First-principles data

DFT-HSE06 predicts that the As_{O} defect in baddeleyite-type HfO₂ (O site, CN = 3 (Hf), d_avg = 2.08 Å, M = 0 μB (q = +1), 1 μB (q = 0)) (remark: it has rearranged away from the named sites; one charge is never the lowest (negative U); such energies were too low in their lab check) has a classical (Franck-Condon) emission energy for radiative electron capture at charge +1 of 0.34 eV and a vertical optical transition energy for electron ionization at q = 0 of 3.79 eV. DFT-r2SCAN gives the Au_{Ga} defect in InGaZnO₄ (space group No. 10) (cation-ordered structure, total magnetic moment 1 μB for q = +1 and 0 μB for q = 0) (remark: such energies were too low in their lab check) a classical (Franck-Condon) emission energy for radiative electron capture at charge +1 of 1.05 eV and a vertical photoionization energy for hole emission from charge state +1 of 0.74 eV. DFT-HSE06 gives Ir on Si's site in beta-Si3N4 (space group P63/m) (net spin 1 μB at charge 0 and 2 μB at charge -1) (remark: the spin is unsure; such energies were too low in their lab check) a classical (Franck-Condon) emission energy for radiative electron capture at charge 0 of 2.29 eV, a vertical optical transition energy for electron ionization at q = -1 of 3.77 eV, an Eem for hole capture at q = -1 (vertical, if radiative) of 2.00 eV and a vertical photoionization energy for hole emission from charge state 0 of 3.48 eV. DFT-r2SCAN predicts that the Moᵢ defect in 4H-SiC (space group No. 186) (N↑ − N↓ equivalent to 2 μB at q = +2 and 1 μB at q = +1) (remark: the spin is unsure; such energies were too low in their lab check) has a classical (Franck-Condon) emission energy for radiative electron capture at charge +2 of 1.81 eV, a vertical optical transition energy for electron ionization at q = +1 of 2.36 eV, an Eem for hole capture at q = +1 (vertical, if radiative) of 0.25 eV and a vertical photoionization energy for hole emission from charge state +2 of 0.80 eV. HISS predicts that the Mgᵢ defect in c-Si (N↑ − N↓ equivalent to 1 μB at q = +1 and 0 μB at q = 0) (remark: depends on the cell's size; such values missed their lab check) has an Eem for hole capture at q = 0 (vertical, if radiative) of 1.38 eV and a vertical photoionization energy for hole emission from charge state +1 of 1.39 eV. DFT-HSE06 predicts that the S_{O} defect in monoclinic ZrO₂ (at the O site with 3 Zr neighbors (average distance 2.09 Å), spin moment 0 μB in the +6 charge state and 1 μB in the +5 charge state, with the +5 charge state in a metastable structure) (remark: it has rearranged away from the named sites; one charge is never the lowest (negative U); an unsure charge correction; the host also self-traps holes; such energies were too low in their lab check) has an Eem for hole capture at q = +5 (vertical, if radiative) of 3.11 eV. HISS gives the Li_{In} defect in bixbyite In₂O₃ (space group No. 206) (In site, CN = 6 (O), d_avg = 2.19 Å, M = 1 μB (q = +1), 0 μB (q = 0)) (remark: the same atoms are lower as another defect; such values missed their lab check) a classical (Franck-Condon) emission energy for radiative electron capture at charge +1 of 1.10 eV and a vertical optical transition energy for electron ionization at q = 0 of 3.32 eV. DFT-r2SCAN gives the Fe_{Al} defect in sapphire (Al₂O₃) (total magnetization (μB): 2 for q = +1, 3 for q = 0, metastable minimum for q = 0) (remark: a lower electronic state was found; such energies were too low in their lab check) a classical (Franck-Condon) emission energy for radiative electron capture at charge +1 of 3.92 eV, a vertical optical transition energy for electron ionization at q = 0 of 6.33 eV, an Eem for hole capture at q = 0 (vertical, if radiative) of 0.82 eV and a vertical photoionization energy for hole emission from charge state +1 of 3.23 eV. DFT-r2SCAN predicts that the Oᵢ defect in α-quartz SiO₂ (total magnetization (μB): 1 for q = -1, 0 for q = -2, metastable minimum for q = -2) (remark: such energies were too low in their lab check) has a classical (Franck-Condon) emission energy for radiative electron capture at charge -1 of 0.55 eV, a vertical optical transition energy for electron ionization at q = -2 of 4.33 eV, an Eem for hole capture at q = -2 (vertical, if radiative) of 2.28 eV and a vertical photoionization energy for hole emission from charge state -1 of 6.06 eV. DFT-r2SCAN predicts that the Nb_{Si} defect in zinc-blende Si₀.₅Ge₀.₅ (space group No. 216) (ordered compound, not a random alloy, M_tot(q = +1) = 0 μB, M_tot(q = 0) = 1 μB) (remark: one charge would lose its carrier to a band; such energies were too low in their lab check) has a classical (Franck-Condon) emission energy for radiative electron capture at charge +1 of 0.43 eV and a vertical photoionization energy for hole emission from charge state +1 of 0.34 eV. DFT-r2SCAN predicts that the Cd_{Ga} defect in alpha-GaN (N↑ − N↓ equivalent to 1 μB at q = 0 and 0 μB at q = -1) (remark: such energies were too low in their lab check) has a classical (Franck-Condon) emission energy for radiative electron capture at charge 0 of 1.92 eV, a vertical optical transition energy for electron ionization at q = -1 of 2.32 eV and a vertical photoionization energy for hole emission from charge state 0 of 0.44 eV. DFT-HSE06 gives interstitial C in wurtzite AlN (space group P63mc) (net spin 2 μB at charge 0 and 1 μB at charge -1, in a metastable form at charge 0) (remark: the spin is unsure; such energies were too low in their lab check) a classical (Franck-Condon) emission energy for radiative electron capture at charge 0 of 0.83 eV, a vertical optical transition energy for electron ionization at q = -1 of 3.06 eV, an Eem for hole capture at q = -1 (vertical, if radiative) of 2.53 eV and a vertical photoionization energy for hole emission from charge state 0 of 4.76 eV. HISS predicts that Sn on Ge's site next to a vacancy of Ge in diamond-cubic Ge (space group Fd-3m) (net spin 1 μB at charge -1 and 0 μB at charge -2) (remark: it has rearranged away from the named sites; depends on the cell's size; such values missed their lab check) has a classical (Franck-Condon) emission energy for radiative electron capture at charge -1 of 0.60 eV, a vertical optical transition energy for electron ionization at q = -2 of 0.66 eV, an Eem for hole capture at q = -2 (vertical, if radiative) of 0.40 eV and a vertical photoionization energy for hole emission from charge state -1 of 0.46 eV. DFT-r2SCAN gives the N_{O} defect in B4 ZnO (N↑ − N↓ equivalent to 2 μB at q = +3 and 1 μB at q = +2) (remark: one charge is never the lowest (negative U); one charge would lose its carrier to a band; such energies were too low in their lab check) a classical (Franck-Condon) emission energy for radiative electron capture at charge +3 of 0.24 eV and a vertical photoionization energy for hole emission from charge state +3 of 1.02 eV. DFT-HSE06 predicts that the Ag_{Ga} defect in monoclinic Ga₂O₃ (Ga site, CN = 6 (O), d_avg = 2.00 Å, M = 1 μB (q = +1), 2 μB (q = 0)) (remark: such energies were too low in their lab check) has a classical (Franck-Condon) emission energy for radiative electron capture at charge +1 of 2.12 eV and a vertical optical transition energy for electron ionization at q = 0 of 4.06 eV. DFT-r2SCAN predicts that the V_{Si} defect in Si₂N₂O (space group No. 36) (N↑ − N↓ equivalent to 1 μB at q = +1 and 0 μB at q = 0) (remark: such energies were too low in their lab check) has a classical (Franck-Condon) emission energy for radiative electron capture at charge +1 of 3.95 eV and a vertical photoionization energy for hole emission from charge state +1 of 1.68 eV.